First-principles data

With RPBE on r2SCAN geometries, we obtain for Mo dissolved in niobium trialuminide (space group No. 139) (chemical potentials bounded by the elemental phases or spontaneous vacancy formation, competing compounds not considered) (remark: the same calculation in r2SCAN missed its lab check; this route is in doubt) an equilibrium activation energy of diffusion by Al vacancies, from its most stable site (Nb-rich) of 3.08 eV and an equilibrium activation energy of diffusion by Al vacancies, from its most stable site (Al-rich) of 5.87 eV.

With RPBE on r2SCAN geometries, we obtain for Cu dissolved in Ni₂Al₃ (space group No. 164) (chemical potentials bounded by the elemental phases or spontaneous vacancy formation, competing compounds not considered) (remark: the same calculation in r2SCAN missed its lab check; this route is in doubt) an equilibrium activation energy of diffusion by Al vacancies, from its most stable site (Ni-rich) of 2.67 eV and an equilibrium activation energy of diffusion by Al vacancies, from its most stable site (Al-rich) of 5.56 eV.